- lone Pt adatom on a double pseudomorphic Ag layer supported on Pt(111): r²SCAN+rVV10 (remark: not checked against measurements; the program warned about an electronic state; the slab's magnetism may be an artefact; the added element's arrangement is assumed) minimum activation energy for surface diffusion by hopping 0.055 eV
- a single Hf adatom on Zn(0001): RPBE (remark: the same calculation in r2SCAN+rVV10 missed its lab check on barriers) minimum activation energy for surface diffusion by hopping 0.880 eV
- Sb_1 on clean GaN(101̄0): rev-vdW-DF2 (remark: the same calculation in r2SCAN+rVV10 missed its lab check on barriers) minimum activation energy for surface diffusion by hopping 0.799 eV, activation energy for adatom hopping in the second easiest direction 1.586 eV
- Pd adatom on Ni(100): RPBE (remark: the same calculation in r2SCAN+rVV10 missed its lab check on barriers) minimum activation energy for surface diffusion by hopping 0.635 eV
- single Ru adatom on monolayer h-BN under 3% of biaxial tension: rev-vdW-DF2 (remark: the same calculation in r2SCAN+rVV10 missed its lab check on barriers) minimum activation energy for surface diffusion by hopping 0.426 eV
- a single Ti adatom on Nb(100): r²SCAN+rVV10 (remark: this method missed its lab check on barriers; the program warned about an electronic state; functionals disagree on its spin) minimum activation energy for surface diffusion by hopping 0.533 eV
- one platinum atom adsorbed on a 1T-phase HfSe₂ monolayer: rev-vdW-DF2 (remark: the same calculation in r2SCAN+rVV10 missed its lab check on barriers) minimum activation energy for surface diffusion by hopping 0.541 eV
- isolated Mn atom on a WSe₂ monolayer under 3% in-plane biaxial tensile strain: DFT-PBEsol (remark: the same calculation in r2SCAN+rVV10 missed its lab check on barriers; a closer site of lower spin may have been missed) minimum activation energy for surface diffusion by hopping 0.310 eV
- isolated Al adatom on Al(111) with 0.25 ML of Cu substituted into the surface layer: RPBE (remark: not checked against measurements; the added element's arrangement is assumed) minimum activation energy for surface diffusion by hopping 0.546 eV, adatom–substrate atom exchange barrier 0.349 eV
- Cl_1 on clean InAs(110): DFT-PBEsol (remark: the same calculation in r2SCAN+rVV10 missed its lab check on barriers) minimum activation energy for surface diffusion by hopping 0.292 eV, activation energy for adatom hopping in the second easiest direction 0.791 eV
- single Co adatom on Si(100)-(2×1):H (1 H per Si dimer atom): r²SCAN+rVV10 (remark: this method missed its lab check on barriers; it lies within the top layers, so is no ordinary adatom; the saddle lies beneath the surface) minimum activation energy for surface diffusion by hopping 0.858 eV
- one silicon atom adsorbed on a 1T-phase ZrS₂ monolayer: HSE06//r²SCAN+rVV10 (remark: the same calculation in r2SCAN+rVV10 missed its lab check on barriers; the program warned about an electronic state; may depend on the cell and k-mesh) minimum activation energy for surface diffusion by hopping 0.582 eV